Be1 O2 Sr1 (I-42d) was studied in PBE, where its shear modulus μ equals 49.5 GPa and its Young modulus equals 130 GPa. I4 Nb1 (Cmc21) was studied in HSE06, where its theoretical minimum vertical gap between the valence and conduction bands equals 0.96 eV. Within r²SCAN, CuScS2 (R3m) is found to have a magnetization M of 0.00 μB/atom. Within r²SCAN, Ga1 Ir1 Mg1 Ti1 (F-43m) is found to have a formation enthalpy of -0.64 eV per atom. AlCrO3 (R3c) was studied in r²SCAN, where its magnetization M equals 0.60 μB/atom. Within HSE06+D3, GaSe (C2/m) is found to have a theoretical minimum vertical gap between the valence and conduction bands of 2.43 eV and a crystal density of 5.15 g/cm3. As measured, GaSe (hexagonal, P63/mmc) has a density of 5.03 g/cm³. As measured, GaSe (ε, P-6m2) has a smallest direct gap of 2.03 eV (single crystal, optical absorption). Within DD-r2SCANH with spin-orbit coupling, Ca3 Hg1 O6 Pb1 (R-3c) is found to have a theoretical energy gap of 3.24 eV. Within r²SCAN, SbPO4 (P21/m) is found to have a magnetization M of 0.00 μB/atom. Within r²SCAN, Li4CuCl5 (C2/m) is found to have a formation enthalpy of -1.75 eV per atom. 6H-CsMnF3 was studied in r²SCAN, where its theoretical minimum vertical gap between the valence and conduction bands equals 3.97 eV. Within r²SCAN, K2 Sn1 Te5 (I4/mcm) is found to have a formation enthalpy of -0.65 eV per atom. O3 Si1 V1 (R-3) was studied in r²SCAN, where its crystal density equals 4.66 g/cm3 and its atomization energy per atom equals 6.21 eV per atom.